Computed values

| crystal | space group | case | method | remark | result |
|---|---|---|---|---|---|
| α-cristobalite SiO2 (101) with silanol number α_OH = 4.9 nm⁻² (single silanols) | - | C atom (in C3H11HfO3Si; bonded to 3 H and Si; one of 3 alike) of the adsorbed product of the step Hf-O-H* + SiMe3(NMe2) → Hf-O-SiMe3* + HNMe2 (earlier: HfCl4 binds at O-H and loses Cl as HCl, then H2O replaces the grafted group's Cl with OH, releasing HCl (three times)), θ = 0.61 nm⁻² | HSE06 ΔSCF on r2SCAN+rVV10 geometries | its lab check passed, but had no case like this; the product may have lower forms | E_B(C 1s) (adsorbate-free surface E_vac = 0, calibrated to one experimental line) 289.70 eV |
| wz-AlN:Sr,Zr with 4.17% Sr and 4.17% Zr as percentages of all cation sites | - | stress-free, Al44Sr2Zr2N48 SQS supercell, one configuration | DFT (LDA) | not checked against measurements | lattice constant a 3.146 angstrom; c-axis lattice parameter 4.989 angstrom |
| GaAs(110), with one OH on each top Ga and one H on each top As | - | etch step *Ga + *AsH + HF(g) + HF(g) → *Ga-F + *AsH-H + HF(g) (HF splitting its H-F bond over Ga and AsH, with a second HF as the proton's relay), A = 1.35 nm² per surface cell | rev-vdW-DF2//r2SCAN+rVV10 | not checked against measurements; a better way to the gas may need less; the surface is metastable, as it has a lower form | energy to desorb the gaseous product 0.45 eV |
| Si2ON2 | Cmc21 | Ce on Si's site | DFT (r2SCAN) | - | shortest Ce–O separation, defect charge -3 2.17 angstrom; displacement of Ce from the lattice site in charge state -3 0.86 angstrom |
| La3Tl5 | Cmcm, No. 63 | relaxed using the r2SCAN functional, b the shortest axis and c the longest | LAK | - | product of bulk resistivity and electron mean free path for current along a, with constant mean free path 30.6 ×10⁻¹⁶ Ω m²; ρ₀λ product along b (constant mean free path approximation) 36.2 ×10⁻¹⁶ Ω m²; c-axis ρ₀λ figure of merit in the constant-mean-free-path approximation 29.1 ×10⁻¹⁶ Ω m²; resistivity-mean free path product ρλ in the constant-λ approximation (from the orientationally averaged conductivity) 31.7 ×10⁻¹⁶ Ω m² |
| Ru (0001), bare | - | tetrakis(dimethylamido)hafnium adsorbed on a full inhibitor layer of acetylacetone (enol) (bound by Hacac → C5H7O2* + ½ H2; 2.5 per nm²), less one molecule per cell,, slab cell with a surface area of 1.57 nm² | transition-state theory on rev-vdW-DF2//r2SCAN+rVV10 | not checked against measurements; with estimated vibrations | Arrhenius activation energy of molecular desorption at 250 °C 0.70 eV; log10 of the first-order rate constant for molecular desorption in s⁻¹ at 150 °C 10.7; log10 of the first-order rate constant for molecular desorption in s⁻¹ at 250 °C 12.3 |
| the gas-phase reaction Co(Me-amd)3 → Co(Me-amd)2 + Me-amd | - | Me-amd: N,N'-dimethylacetamidinato | PBE0-D3(BJ) | not checked against measurements; the functionals disagree widely; a ground state's spin is unsure | bond dissociation enthalpy at 298 K 157.3 kJ/mol; molar reaction entropy Δ_rS_m at 298 K and 1 bar 224 J/(mol K) |
| gaseous pyrazine | - | - | B2GP-PLYP-D3(BJ)//ωB97X-D3(BJ) | - | VIE 9.43 eV; adiabatic ionization potential 9.27 eV |
| beta-Ga2O3 | - | tantalum dopant on a gallium site (Ta_Ga), octahedral Ga site, +2 charge state, free-carrier scattering neglected, defect concentration 1×10²⁰ cm⁻³ | HSE06 (partly with r2SCAN force constants) + T-matrix and Boltzmann transport | the same calculation in r2SCAN missed its lab check on dopants that give free carriers; the defect's scattering is probably a little low | mean phonon scattering rate at 1.5 THz due solely to defect-induced IFC changes 4.5 ns⁻¹; mean phonon scattering rate at 2 THz due solely to defect-induced IFC changes 23 ns⁻¹; mean phonon scattering rate at 3 THz due solely to defect-induced IFC changes 130 ns⁻¹; mean phonon scattering rate at 4 THz due solely to defect-induced IFC changes 97 ns⁻¹; mean phonon scattering rate at 6 THz due solely to defect-induced IFC changes 74 ns⁻¹ |
| gas-phase dissociation Ga(C5Me5)Me → Ga(C5Me5) + CH3 | - | - | B2GP-PLYP-D3(BJ)//ωB97X-D3(BJ) | not checked against measurements | energy required to break the bond at T = 0 K 0.32 eV |
| Al substituting for Si at the Σ9 (221)[1-10] symmetric tilt grain boundary in fluorite CoSi2 | - | Γ = 1/1.27 atoms/nm² | DFT (r2SCAN) | not checked against measurements | min E_seg vs. substitutional solute in bulk CoSi2 (E_seg < 0: segregation favored) -0.39 eV |
| amorphous In-Ga-Zn oxide (In:Ga:Zn = 5:1:3) | - | O atom (bonded to 2 In and 1 Ga; 2.86 Å from the defect) at interstitial H (charge +1; as a hydroxyl; nearest metals Zn at 2.4 Å, In at 2.6 Å, Ga at 2.6 Å, In at 2.8 Å and In at 3.1 Å) | DFT (r2SCAN) | such values missed their lab check; a learned potential made the glass | ¹⁷O quadrupole coupling constant (C_Q) 5.27 MHz; EFG asymmetry parameter η 0.34 |
| InGaZnO4 (amorphous, quench rate = 3 K/ps) | - | O atom (neighbours Ga at 1.82 Å (which has 4 O), Zn at 1.93 Å (5 O), In at 2.26 Å (6 O)), quench 2, defect-free, rearranged to lower energy, 1 eV broadening, energies calibrated to expt. ZnO peak | r2SCAN with half a core hole | such values missed their lab check; a learned potential made the glass | oxygen K-edge XAS onset (0.25 Mb cross-section threshold) 531.86 eV; centroid energy of the O K-edge absorption spectrum between 528 and 548 eV 538.76 eV; photon energy of the 1st of 3 absorption maxima at the oxygen K edge 535.2 eV; energy of the 2nd of 3 peaks in the O K-edge XANES 538.1 eV; O K-edge photoabsorption peak location (no. 3 of 3) 546.1 eV |
| W_3/RuO2(110) (clean surface) | - | lowest energy found, reactions with the surface allowed | r2SCAN+rVV10 | this method missed its lab check; it reacts with the surface, and a lower structure may well be missing; the slab's magnetism may be an artefact | per-atom dissociation energy of the supported cluster into isolated adatoms -0.99 eV; excess energy per atom relative to the bulk metal -0.50 eV; cluster binding energy per atom with respect to atoms in vacuum (> 0 if bound) 8.86 eV |
| 4H-SiC | P63mc | Mg on Si's site, on the quasi-cubic site of Si, net spin 3 μB at charge +1 and 2 μB at charge 0 | HISS | such values missed their lab check | emission bandwidth at 0 K for electron capture by a center of charge +1 0.44 eV |
| vanadium–bismuth neutral-atom pair in isolation | - | lowest state identified, atoms colliding head-on, vs. initial relative kinetic energy | scalar-relativistic LDA | not checked against measurements; lacks spin-orbit coupling, which matters here | distance of closest approach at 1 eV 1.922 angstrom; distance of closest approach at 3 eV 1.845 angstrom; distance of closest approach at 10 eV 1.671 angstrom; distance of closest approach at 30 eV 1.445 angstrom; distance of closest approach at 100 eV 1.163 angstrom |
| VSi2 | P6_222, No. 180 | hydrogen trapped by the vanadium vacancy | DFT (r2SCAN) | not checked against measurements | log₁₀ c_v for 50% H trapping at 100 °C (c_v in vacancies per host atom) -7.5; log₁₀ c_v for 50% H trapping at 400 °C (c_v in vacancies per host atom) -4.5; log₁₀ c_v for 50% H trapping at 800 °C (c_v in vacancies per host atom) -3.2 |
| Si(100)-(2×1), with one Cl on each dimer atom | - | methylsilane adsorbed, 1.18 nm² cell, gas at 10 Pa | transition-state theory on HSE06-D3(BJ)//r2SCAN+rVV10 | not checked against measurements | lg θ_eq for molecular adsorption at 250 °C, with no reactions considered -8.8 |
| beryllium–nickel neutral-atom pair in isolation | - | for the lowest-energy unrestricted determinant found | scalar-relativistic ωB97M-V | unlike r2SCAN's | number of excess majority-spin electrons at a distance of 0.5 Å 0.00; number of excess majority-spin electrons at a distance of 0.6 Å 0.00 |
| beta-Si3N4 | - | missing nitrogen atom complexed with a missing silicon atom (V_N–V_Si), charge +1, spin 1, on the N site with 3 Si at a mean 1.73 Å, about C1 symmetry, nucleus: N with 2 Si at 1.69 to 1.70 Å, with the most spin | PBEsol on HSE06 geometries | - | ¹⁴N Fermi contact hyperfine constant 16.4 MHz; ¹⁴N anisotropic hyperfine constant b (A∥ = a + 2b) 13.1 MHz; ¹⁴N nuclear quadrupole coupling constant 3.38 MHz; net unpaired spin inside the atomic Voronoi polyhedron 0.655 electrons |
| Si0.5Ge0.5(100)-(2×1), with one H on each dimer atom | - | reaction Si-H* + Hf(NMe2)4 → Si-Hf(NMe2)3* + HNMe2 (ligand exchange on a hydrogen-ended surface), 1.22 nm² cell | transition-state theory on HSE06-D3(BJ)//r2SCAN+rVV10 | not checked against measurements; a lower path may exist; one random arrangement of the alloy | log k (base 10, s⁻¹) referenced to the adsorbed state, T = 100 °C 6.1; log k (base 10, s⁻¹) referenced to the adsorbed state, T = 200 °C 7.5; log k (base 10, s⁻¹) referenced to the adsorbed state, T = 300 °C 8.5; log k (base 10, s⁻¹) referenced to the adsorbed state, T = 400 °C 9.1 |
| bulk ZnO (P63mc) in which boron occupies 6.25% of the zinc positions (impurity density 2.6×10²¹ cm⁻³) | - | without spin-orbit coupling, periodic arrangement of neutral dopant atoms, undoped bulk r2SCAN cell dimensions | DFT (r2SCAN) | not checked against measurements | spectral weight of the unfolded band at the Fermi surface 67 %; contribution of boron orbitals to the band on the Fermi surface (FS) 2.8 %; percentage contribution of the replaced atom to the undoped band at the Fermi level 2.6 % |
| substitutional N on the O site in amorphous Ga-Zn-O (Ga:Zn = 1:2) | - | at the oxygen site bound to gallium at 1.83 and 1.85 Å and to zinc at 1.99 Å before defect formation | DFT (r2SCAN) | a learned potential made the glass; not checked against measurements, and a related check on crystals missed; the RPA puts such levels lower in energy; one site in one model | E_CBM - E(+1/-1) 1.27 eV |
| 3R-Ta2CS2 | - | r2SCAN-relaxed structure | DFT (r2SCAN) | without dispersion, so weakly bound layers or chains may lie too far apart | ballistic-limit conductance per cross-sectional area, current crossing the (0001) plane 0.0935 ×10¹⁵ S/m²; ballistic-limit conductance per cross-sectional area, current crossing the (10-10) plane 0.475 ×10¹⁵ S/m²; ballistic-limit conductance per cross-sectional area, current crossing the (11-20) plane 0.480 ×10¹⁵ S/m²; ballistic-limit conductance per cross-sectional area, current crossing the (10-11) plane 0.474 ×10¹⁵ S/m² |
| organosilicate glass (SiCOH) with CH2 as a quarter of its bridges (modelled as Si32C16O48H32) | - | one HCl molecule, at one cell's lowest site, centred 2.56 Å from the nearest atom of the undisturbed glass, closest contact H to O 1.74 Å, at rest | r2SCAN+rVV10 | the glass is a bond-switching model | Bader charge q_mol of the molecule -0.03 e; molecular bond length 1.311 angstrom; maximum atomic displacement of the glass 0.16 angstrom; strain energy E_strain of the host glass 0.04 eV |
| zinc-blende BAs | - | interstitial chromium atom (Cr_i), neutral, defect concentration 1 × 10²⁰ cm⁻³ | HSE06 (partly with r2SCAN force constants) + T-matrix and Boltzmann transport | the same calculation in r2SCAN missed its lab check; from a small supercell, whose images affect the defect strongly | lattice thermal conductivity (LTC) at T = 200 K 181 W/m·K; lattice thermal conductivity (LTC) at T = 400 K 100 W/m·K; lattice thermal conductivity (LTC) at T = 600 K 77.4 W/m·K |
| adlayer of atomic Ru on Ru/Si-terminated CsCl-type RuSi(110) | - | lateral cell area: 0.97 nm² | optB88-vdW//rev-vdW-DF2 | not checked against measurements; the program warned about an electronic state | E_f per adsorbate at 16.5 nm⁻² (average, referenced to bulk Ru) 0.69 eV |
| ionization of [Ru(H2O)6]²⁺ in water to H⁺ and the conjugate base [Ru(OH)(H2O)5]⁺ | - | - | ωB97M-V/SMD//B3LYP-D4 with no outer waters and a literature proton hydration energy | this method missed its lab check; the method's mean absolute error on like measurements is 4.1 log units | dissociation constant (pKa, 25 °C) 8.6; Δ_rG° at 25 °C 48.9 kJ/mol |
| Ge (Fd-3m) with In on 0.463% of the Ge sites (2.0×10²⁰ cm⁻³) | - | periodic array of neutral dopants, at the undoped r2SCAN lattice, no spin-orbit coupling, conduction band edge taken at L | DFT (r2SCAN) | not checked against measurements | M_rms·V_cell for dopant scattering of holes (q = 0.37 Å⁻¹, states 0.16 eV from E_v) 120 eV Å³ |
| gas-phase ion-pair process e⁻ + RuO2(OH)2 → RuO2(OH)⁺ + OH⁻ + e⁻ | - | - | ωB97M-V//ωB97X-D3(BJ) | not checked against measurements | thermodynamic threshold (T = 0 K) 11.14 eV |
| elementary step Al(C2H5)2Br* → Al(C2H5)Br* + C2H5* on Al3Sc(111) with mixed Al/Sc termination | - | - | RPBE//rev-vdW-DF2 | this method puts whole depositions too far uphill | surface reaction energy ΔE, each adsorbate in its own cell -0.12 eV |
| gaseous OsO2Cl2 | - | name: dichlorodioxoosmium | binary-encounter-Bethe (BEB) theory on Hartree-Fock orbitals with an ωB97M-V threshold | not checked against measurements; Hartree-Fock's electronic state may differ from DFT's | peak electron-impact total ionization cross section (TICS) 12.0 Å²; electron impact energy at maximum σ_ion 85 eV |